Task: estimate the r2SCAN+rVV10 result for terbium tritelluride (TbTe3) (Cmcm, orthorhombic).
Answer: elastic constant (C44) 14.9 GPa, elastic constant (C55) 54.7 GPa and elastic constant (C66) 15.7 GPa

Q: What does r2SCAN give for tricopper silicide (Cu3Si) (Imm2, orthorhombic)?
A: The elastic constant (C44) is 64.6 GPa, the elastic constant (C55) is 61.5 GPa and the elastic constant (C66) is 67.9 GPa.

Q: What does r2SCAN give for Pd1 Pt6 Rh5 (Immm, orthorhombic)?
A: The elastic constant (C44) is 118 GPa, the elastic constant (C55) is 125 GPa and the elastic constant (C66) is 123 GPa.

Task: estimate the r2SCAN result for V2RuIr5 (Amm2).
Answer: elastic constant (C11) 667 GPa, elastic constant (C12) 187 GPa, elastic constant (C13) 195 GPa, elastic constant (C22) 644 GPa, elastic constant (C23) 190 GPa and elastic constant (C33) 624 GPa